DFT results

With MACE-MPA-0 (machine-learned potential), we obtain for V₄C₂InSn [P6̄m2] a bulk modulus K of 136 GPa.

Calculations on Nb₉Ta [P4/mmm] (+2% isotropic strain within the (001) plane) with DFT-r2SCAN yield a V/N of 18.3 Å^3/atom.

Calculations on PtLa₄SeS₂ [Imma] (62% unlike-species pairs, Imma ordering) with MS0 (remark: doubtful: it includes the strain energy of another functional's geometry) yield a total energy with respect to the P2/m-ordered phase of 6.523 meV atom⁻¹.

With PBEsol+DMFT, we obtain for Al₂NiCoIr₂Hf₂ [P4̄m2] (+2% [100] uniaxial strain, lateral dimensions fixed) a calculated VBM–CBM gap of 0.00 eV.

Calculations on Li₄BaSb₂ [R3̄m] (sheared by +4.5% between the [0001] and [112̄0] axes) with DFT-PBEsol yield a median optical excitation energy of 2.969 eV, an E_strain of 2.766 meV atom⁻¹ and a τ of 0.817 GPa.

Calculations on Ga₂IrLa [Cmcm] with DFT-r2SCAN yield a V/N of 20.9 Å^3/atom.

Calculations on OsCs₂Cl₂Br₄ [I4/mmm] with DFT-r2SCAN yield a V/N of 33.9 Å^3/atom.

Calculations on BiOF [R-3m] (+1.5% shear strain between [1-100] and [0001]) with r2SCAN+D3(BJ) yield a calculated direct band gap of 3.655 eV. Experiment gives unstrained BiOF (matlockite (PbFCl) type, P4/nmm) a band gap of 3.6 eV.

With PBE0, we obtain for BaSrTl2I6 [R3] a calculated VBM–CBM gap of 4.95 eV.

With DFT-PBEsol, we obtain for Pd₆ScSb [P4/mmm] (-1.2% isotropic strain within the (100) plane) a V/N of 15.4 Å^3/atom.

Calculations on Hg₂SSe [I4₁/amd] with TM yield a calculated VBM–CBM gap of 0.00 eV.

With vdW-DF-C09, we obtain for strontium orthoplumbate [I4/mmm] a CBM effective mass of 0.39 m₀.